DFT results

α-cristobalite SiO2(101) surface with 4.9 NH2 groups per nm², etch step (*O)SiF3 + H2O(g) → *OH + SiF3(OH)(g) (H2O breaking the last Si-O back bond; once the site has reacted with 2 HF), simulation cell of 1.63 nm² by HSE06-D3(BJ)//r2SCAN+rVV10 (remark: not checked against measurements; the surface is metastable, as it has a lower form) -> E_ads of the reactant (negative if bound) -0.50 eV, ΔE_rxn with reactants and products at infinite separation 0.56 eV, ΔE on going from isolated reactants to isolated products at the preferred site among those tested 0.33 eV, reaction energy from separated reactants to adsorbed products -0.27 eV